TbEr(PO4)2 (space group I-4m2) was studied in DFT-HSE06 (remark: 4f levels left out), where its calculated Eg (direct) equals 8.02 eV.

Li2PuI6 (space group P-31m) was studied in DFT-HSE06, where its calculated Eg (direct) equals 1.41 eV.

K₃ErY₂Se₆ (space group C2/m) was studied in DFT-HSE06 (remark: 4f levels left out), where its calculated Eg (direct) equals 3.30 eV.

Within DFT-HSE06, C₁₀H₁₀N₄O₂ (space group C2/c) is found to have a calculated Eg (direct) of 3.78 eV and a calculated electronic band gap Eg with SOC included of 3.75 eV.

Within r2SCAN+U, RaMnO₂Br (space group Cmcm) is found to have a calculated Eg (direct) of 3.36 eV and a calculated electronic band gap Eg with SOC included of 3.35 eV.

Fr₂KLaI₆ (space group Fm-3m) was studied in DFT-HSE06, where its calculated Eg (direct) equals 4.40 eV, its calculated electronic band gap Eg with SOC included equals 4.16 eV and its calculated lowest direct bandgap including spin-orbit interaction equals 4.16 eV.

CsRa₂Nb₃O₁₀ (space group P4/mmm) was studied in DFT-HSE06, where its calculated Eg (direct) equals 3.21 eV, its calculated electronic band gap Eg with SOC included equals 2.73 eV and its calculated lowest direct bandgap including spin-orbit interaction equals 2.99 eV.

Within DFT-HSE06, Pb₄SeBr₆ (space group Imm2) is found to have a calculated Eg (direct) of 2.75 eV, a calculated electronic band gap Eg with SOC included of 2.20 eV and a calculated lowest direct bandgap including spin-orbit interaction of 2.28 eV. Experiment gives it an optical gap of 1.6 eV (reflection spectra) and an optical gap of 1.6 eV (single crystal, 298 K, approximate value, reflectance).